AuNbF10 (P-1, no. 2) | r²SCAN+rVV10 shifted to the HSE06 gap | refractive index at 589 nm (at 9° from a) 1.72 | refractive index at 589 nm (at 18° from b) 1.74 | refractive index at 589 nm (at 26° from c) 1.75
Li4RhIrO6 (C2, no. 5) | r²SCAN shifted to the HSE06 gap | refractive index at 589 nm (along b) 1.60 | refractive index at 589 nm (at 6° from a) 1.85 | refractive index at 589 nm (nearly perpendicular to the ab plane) 1.72
Tl3GdS3 (P2_1/m, no. 11) | r²SCAN+rVV10 shifted to the HSE06 gap | refractive index at 589 nm (at 39° from c) 3.08 | refractive index at 589 nm (along b) 3.11 | refractive index at 589 nm (at 46° from a) 3.25
CsMnCl3·2H2O (Pcca, no. 54) | r²SCAN+U shifted to the HSE06 gap | refractive index at 589 nm (along a) 1.70 | refractive index at 589 nm (along b) 1.63 | refractive index at 589 nm (along c) 1.66
NaBeZnAs2 (C2/m, no. 12) | r²SCAN shifted to the HSE06 gap | refractive index at 589 nm (along b) 3.24 | refractive index at 589 nm (at 57° from a) 3.86 | refractive index at 589 nm (at 32° from c) 4.40
CaTe2O5 (Pbcn) | r²SCAN shifted to the HSE06 gap | refractive index at 589 nm (along a) 1.95 | refractive index at 589 nm (along b) 2.00 | refractive index at 589 nm (along c) 1.97
MgSn2Te3 (Fddd, no. 70) | r²SCAN+rVV10 shifted to the HSE06 gap | refractive index at 589 nm (along a) 5.04 | refractive index at 589 nm (along b) 3.97 | refractive index at 589 nm (along c) 5.09
SrYScTe4 (P2/m, no. 10) | r²SCAN+rVV10 shifted to the HSE06 gap | refractive index at 589 nm (nearly perpendicular to the ab plane) 3.03 | refractive index at 589 nm (along b) 3.55 | refractive index at 589 nm (at 7° from a) 4.15
Y2OTe2 (Ibam) | r²SCAN+rVV10 shifted to the HSE06 gap | refractive index at 589 nm (along a) 3.07 | refractive index at 589 nm (along b) 4.22 | refractive index at 589 nm (along c) 3.30
Na2Yb2B2TeO10 (P2_1/c, no. 14) | r²SCAN shifted to the HSE06 gap | refractive index at 589 nm (nearly perpendicular to the ab plane) 1.69 | refractive index at 589 nm (along b) 1.70 | refractive index at 589 nm (at 4° from a) 1.72
Rb2WBr2F4 (I4/mmm, no. 139) | r²SCAN+U+rVV10 shifted to the HSE06 gap | refractive index at 589 nm (across c) 1.68 | refractive index at 589 nm (along c) 1.88
SrSc2Se4 (Pnma, no. 62) | r²SCAN+rVV10 shifted to the HSE06 gap | refractive index at 589 nm (along a) 2.94 | refractive index at 589 nm (along b) 3.06 | refractive index at 589 nm (along c) 3.03
KZr(HPO4)(PO4) (P2/c, no. 13) | r²SCAN shifted to the HSE06 gap | refractive index at 589 nm (at 44° from c) 1.60 | refractive index at 589 nm (at 20° from a) 1.61 | refractive index at 589 nm (along b) 1.63
AgHgBr3 (Cmc2_1, no. 36) | r²SCAN+rVV10 shifted to the HSE06 gap | refractive index at 589 nm (along a) 2.19 | refractive index at 589 nm (along b) 2.19 | refractive index at 589 nm (along c) 2.32
CsNaHgTe2 (I-4m2, no. 119) | r²SCAN+rVV10 shifted to the HSE06 gap | refractive index at 589 nm (across c) 3.28 | refractive index at 589 nm (along c) 3.06
C2H3O3PPb (R-3) | r²SCAN+rVV10 shifted to the HSE06 gap | refractive index at 589 nm (across c) 1.84 | refractive index at 589 nm (along c) 1.78
Ba2ZnAs2 (Ibam, no. 72) | r²SCAN+rVV10 shifted to the HSE06 gap | refractive index at 589 nm (along a) 3.63 | refractive index at 589 nm (along b) 3.62 | refractive index at 589 nm (along c) 3.94
C10H12AgN5O3 (C2/c, no. 15) | r²SCAN+rVV10 shifted to the HSE06 gap | refractive index at 589 nm (at 13° from a) 1.69 | refractive index at 589 nm (along b) 1.75 | refractive index at 589 nm (at 17° from c) 2.02
Al(NO3)3·6H2O (C2/c, no. 15) | r²SCAN+rVV10 shifted to the HSE06 gap | refractive index at 589 nm (at 17° from a) 1.51 | refractive index at 589 nm (at 14° from c) 1.57 | refractive index at 589 nm (along b) 1.61
Ca3AlP3 (P-1) | r²SCAN+rVV10 shifted to the HSE06 gap | refractive index at 589 nm (at 39° from a) 2.88 | refractive index at 589 nm (at 44° from c) 3.01 | refractive index at 589 nm (at 13° from b) 3.08
PbBiO2At (I4mm, no. 107) | r²SCAN shifted to the HSE06 gap with spin–orbit coupling | refractive index at 589 nm (across c) 3.10 | refractive index at 589 nm (along c) 3.11
Tl3OF (P21/m) | r²SCAN+rVV10 shifted to the HSE06 gap | refractive index at 589 nm (nearly perpendicular to the bc plane) 3.02 | refractive index at 589 nm (along b) 3.10 | refractive index at 589 nm (at 4° from c) 3.48
Rb3Ce2HoS6 (C2/m, no. 12) | r²SCAN+rVV10 shifted to the HSE06 gap | refractive index at 589 nm (perpendicular to the ab plane) 1.99 | refractive index at 589 nm (along b) 2.09 | refractive index at 589 nm (along a) 2.09
ZnCr2(PO4)2 (C2/c, no. 15) | r²SCAN+U shifted to the HSE06 gap | refractive index at 589 nm (at 15° from a) 1.72 | refractive index at 589 nm (along b) 1.73 | refractive index at 589 nm (at 17° from c) 1.74
Na3LaY2Te6 (C2/m) | r²SCAN+rVV10 shifted to the HSE06 gap | refractive index at 589 nm (perpendicular to the ab plane) 2.73 | refractive index at 589 nm (along b) 2.98 | refractive index at 589 nm (along a) 2.99
YCuS2 (P3m1, no. 156) | r²SCAN shifted to the HSE06 gap | refractive index at 589 nm (across c) 2.87 | refractive index at 589 nm (along c) 2.92
C6H4N2O6 (P2_1/c, no. 14) | r²SCAN+rVV10 shifted to the HSE06 gap | refractive index at 589 nm (at 43° from c) 1.76 | refractive index at 589 nm (along b) 1.94 | refractive index at 589 nm (at 43° from a) 2.49
Y3O2F5 (Pnma, no. 62) | r²SCAN shifted to the HSE06 gap | refractive index at 589 nm (along a) 1.72 | refractive index at 589 nm (along b) 1.69 | refractive index at 589 nm (along c) 1.69
NH4ScF4 (Pnma) | r²SCAN+rVV10 shifted to the HSE06 gap | refractive index at 589 nm (along a) 1.45 | refractive index at 589 nm (along b) 1.44 | refractive index at 589 nm (along c) 1.42
Ni3Fe4(PO4)6 (P-1, no. 2) | r²SCAN+U shifted to the HSE06 gap | refractive index at 589 nm (at 54° from a) 1.87 | refractive index at 589 nm (at 27° from b) 1.90 | refractive index at 589 nm (at 27° from c) 1.93
Rb2PtClF3 (Amm2, no. 38) | r²SCAN shifted to the HSE06 gap | refractive index at 589 nm (along a) 1.64 | refractive index at 589 nm (along b) 1.61 | refractive index at 589 nm (along c) 1.69
CsAgF3 (I4/mcm) | r²SCAN shifted to the HSE06 gap | refractive index at 589 nm (across c) 2.41 | refractive index at 589 nm (along c) 3.87